4H-SiC [P6$_3$mc], Ge-B pair (Ge$_{\mathrm{Si}}$–B$_{\mathrm{C}}$), 4H polytype, -1 charge state, at the C site with 4 Si neighbors at 1.89 Å and the Si site with 4 C neighbors at 1.89–1.90 Å / DFT-r2SCAN (remark: such values missed their lab check) / initial-state C 1s core-level binding-energy shift relative to the perfect crystal, averaged over 3 atoms 2.5 Å from the defect center: -0.40 eV / initial-state C 1s core-level binding-energy shift relative to the perfect crystal, averaged over 2 atoms 3.2 Å from the defect center: -0.46 eV / initial-state C 1s core-level binding-energy shift relative to the perfect crystal, averaged over 3 atoms 3.9 Å from the defect center: -0.48 eV